Calculated properties

formula  space group  case  functional  result
Th3P4-type hafnium(IV) nitride  -  -  GGA-PBEsol  net moment 0.00 μB/atom
TaWC2  P63/mmc  (10-13) surface  r²SCAN  work function 3.95 eV
Pt8Ga  I4/mmm  -  r²SCAN  bulk modulus 260 GPa
ThAgPO  R-3m  -  r²SCAN  energy of formation -1.99 eV/atom